First-principles data

Compound & System & Theory & Remark & Bader charge of N (ground state) [e] & Bader charge of N (with the core hole, counting its charge) [e] & Adsorbate's gain of Bader electrons with the core hole (which overstates the charge transfer) \\
\hline
β-Si3N4(0001) with 6.0 NH2 and 6.0 NH per nm² & N atom (in CH5GaN; bonded to 2 H and Ga; accepting 2 H bonds from N, donating an H bond to N) of the adsorbed product of the step N-GaMe2* + NH3 → N-GaMe(NH2)* + CH4 (earlier: GaMe3 binds at N-H and loses Me as CH4), coverage 0.67 per nm² & r2SCAN on r2SCAN+rVV10 geometries & the product may have lower forms & -1.43 & -1.29 & 0.26 \\